Simulation summary

We ran a collision-limit estimate on r2SCAN-D4//PBE0-D3(BJ) on the gas-phase reaction Al(SiMe3)3 → Al(SiMe3)2 + SiMe3 (remark: not checked against measurements) and found that its log10 of the upper limit to the high-pressure-limit rate constant (s⁻¹) at 200 °C is -8.8, its log10 of the upper limit to the high-pressure-limit rate constant (s⁻¹) at 300 °C is -3.9 and its log10 of the upper limit to the high-pressure-limit rate constant (s⁻¹) at 400 °C is -0.5.
When the gas-phase reaction SbH2(NEt2) → SbH2 + NEt2 is calculated with a collision-limit estimate on CCSD(T)//PBE0-D3(BJ) (remark: not checked against measurements), the log10 of the upper limit to the high-pressure-limit rate constant (s⁻¹) at 200 °C is -3.7, the log10 of the upper limit to the high-pressure-limit rate constant (s⁻¹) at 300 °C is 0.2 and the log10 of the upper limit to the high-pressure-limit rate constant (s⁻¹) at 400 °C is 2.9.
When the gas-phase reaction Mg(NiPr2)2 → Mg(NiPr2) + NiPr2 is calculated with a collision-limit estimate on ωB97M-V//PBE0-D3(BJ) (remark: not checked against measurements), the log10 of the upper limit to the high-pressure-limit rate constant (s⁻¹) at 200 °C is -14.5, the log10 of the upper limit to the high-pressure-limit rate constant (s⁻¹) at 300 °C is -8.4 and the log10 of the upper limit to the high-pressure-limit rate constant (s⁻¹) at 400 °C is -4.1.
We ran a collision-limit estimate on CCSD(T)//PBE0-D3(BJ) on the gas-phase reaction GeCl(OH)3 → Ge(OH)3 + Cl (remark: not checked against measurements) and found that its log10 of the upper limit to the high-pressure-limit rate constant (s⁻¹) at 200 °C is -27.6, its log10 of the upper limit to the high-pressure-limit rate constant (s⁻¹) at 300 °C is -19.8 and its log10 of the upper limit to the high-pressure-limit rate constant (s⁻¹) at 400 °C is -14.3.
When the gas-phase reaction InMe2(CH2Ph) → InMe2 + CH2Ph is calculated with a collision-limit estimate on r2SCAN-D4//PBE0-D3(BJ) (remark: not checked against measurements), the log10 of the upper limit to the high-pressure-limit rate constant (s⁻¹) at 200 °C is -1.7, the log10 of the upper limit to the high-pressure-limit rate constant (s⁻¹) at 300 °C is 2.0 and the log10 of the upper limit to the high-pressure-limit rate constant (s⁻¹) at 400 °C is 4.7.
When the gas-phase reaction AlMe2F → AlMeF + Me is calculated with a collision-limit estimate on ωB97M-V//PBE0-D3(BJ) (remark: not checked against measurements), the log10 of the upper limit to the high-pressure-limit rate constant (s⁻¹) at 200 °C is -21.8, the log10 of the upper limit to the high-pressure-limit rate constant (s⁻¹) at 300 °C is -14.9 and the log10 of the upper limit to the high-pressure-limit rate constant (s⁻¹) at 400 °C is -10.1.
When the gas-phase reaction GaHBr2 → GaHBr + Br is calculated with a collision-limit estimate on r2SCAN-D4//PBE0-D3(BJ) (remark: not checked against measurements), the log10 of the upper limit to the high-pressure-limit rate constant (s⁻¹) at 200 °C is -22.8, the log10 of the upper limit to the high-pressure-limit rate constant (s⁻¹) at 300 °C is -15.9 and the log10 of the upper limit to the high-pressure-limit rate constant (s⁻¹) at 400 °C is -11.0.
When the gas-phase reaction GaEt3(NCMe) → GaEt3 + MeCN (NCMe: acetonitrile) is calculated with a collision-limit estimate on ωB97M(2)//PBE0-D3(BJ) (remark: not checked against measurements), the log10 of the upper limit to the high-pressure-limit rate constant (s⁻¹) at 200 °C is 11.9 and the log10 of the upper limit to the high-pressure-limit rate constant (s⁻¹) at 300 °C is 12.8.
When the gas-phase reaction AlH2(OtBu) → AlH(OtBu) + H is calculated with a collision-limit estimate on ωB97M(2)//PBE0-D3(BJ) (remark: not checked against measurements), the log10 of the upper limit to the high-pressure-limit rate constant (s⁻¹) at 200 °C is -22.3, the log10 of the upper limit to the high-pressure-limit rate constant (s⁻¹) at 300 °C is -15.5 and the log10 of the upper limit to the high-pressure-limit rate constant (s⁻¹) at 400 °C is -10.7.
When the gas-phase reaction NHF2 → NF2 + H is calculated with a collision-limit estimate on ωB97M-V//PBE0-D3(BJ) (remark: not checked against measurements), the log10 of the upper limit to the high-pressure-limit rate constant (s⁻¹) at 200 °C is -17.5, the log10 of the upper limit to the high-pressure-limit rate constant (s⁻¹) at 300 °C is -11.5 and the log10 of the upper limit to the high-pressure-limit rate constant (s⁻¹) at 400 °C is -7.3.
When the gas-phase reaction S(NH2)2 → S(NH2) + NH2 is calculated with a collision-limit estimate on r2SCAN-D4//PBE0-D3(BJ) (remark: not checked against measurements), the log10 of the upper limit to the high-pressure-limit rate constant (s⁻¹) at 200 °C is -6.9, the log10 of the upper limit to the high-pressure-limit rate constant (s⁻¹) at 300 °C is -2.5 and the log10 of the upper limit to the high-pressure-limit rate constant (s⁻¹) at 400 °C is 0.6.
When the gas-phase reaction SiCl3(NEtMe) → SiCl3 + NEtMe is calculated with a collision-limit estimate on PBE0-D3(BJ) (remark: not checked against measurements), the log10 of the upper limit to the high-pressure-limit rate constant (s⁻¹) at 200 °C is -22.5, the log10 of the upper limit to the high-pressure-limit rate constant (s⁻¹) at 300 °C is -15.1 and the log10 of the upper limit to the high-pressure-limit rate constant (s⁻¹) at 400 °C is -9.9.
When the gas-phase reaction AlEt3(NHMe2) → AlEt3 + HNMe2 is calculated with a collision-limit estimate on r2SCAN-D4//PBE0-D3(BJ) (remark: not checked against measurements), the log10 of the upper limit to the high-pressure-limit rate constant (s⁻¹) at 200 °C is 6.3, the log10 of the upper limit to the high-pressure-limit rate constant (s⁻¹) at 300 °C is 8.4 and the log10 of the upper limit to the high-pressure-limit rate constant (s⁻¹) at 400 °C is 9.9.
We ran a collision-limit estimate on PBE0-D3(BJ) on the gas-phase reaction HfMe(OMe)3 → HfMe(OMe)2 + OMe (remark: not checked against measurements) and found that its log10 of the upper limit to the high-pressure-limit rate constant (s⁻¹) at 200 °C is -34.2, its log10 of the upper limit to the high-pressure-limit rate constant (s⁻¹) at 300 °C is -24.8 and its log10 of the upper limit to the high-pressure-limit rate constant (s⁻¹) at 400 °C is -18.1.
We ran a collision-limit estimate on r2SCAN-D4//PBE0-D3(BJ) on the gas-phase reaction LaCl3(CO) → LaCl3 + CO (remark: not checked against measurements) and found that its log10 of the upper limit to the high-pressure-limit rate constant (s⁻¹) at 200 °C is 12.0 and its log10 of the upper limit to the high-pressure-limit rate constant (s⁻¹) at 300 °C is 12.9.
When the gas-phase reaction InF2(OH) → InF2 + OH is calculated with a collision-limit estimate on PBE0-D3(BJ) (remark: not checked against measurements), the log10 of the upper limit to the high-pressure-limit rate constant (s⁻¹) at 200 °C is -17.7, the log10 of the upper limit to the high-pressure-limit rate constant (s⁻¹) at 300 °C is -11.6 and the log10 of the upper limit to the high-pressure-limit rate constant (s⁻¹) at 400 °C is -7.3.